{"formula": "GaTe", "sg": "P-3m1, #164", "case": "silicon-for-gallium substitution (SiGa), 1 in 18", "xc": "DFT-PBE", "near-Fermi-level density of states (DOS, window half-width ≈ 0.4 eV) [states/eV per atom]": 0.317}
{"formula": "Mn3Fe", "sg": "Pm-3m", "xc": "DFT-PBEsol", "near-Fermi-level density of states (DOS, window half-width ≈ 0.4 eV) [states/eV per atom]": 1.467, "modulus of rigidity (Hill average) [GPa]": 163.0, "Hill-averaged Young's modulus [GPa]": 417.2, "Hill-averaged Poisson ratio": 0.280, "longitudinal sound velocity vl (polycrystalline) [km s⁻¹]": 7.708, "vt (polycrystal) [km s⁻¹]": 4.264}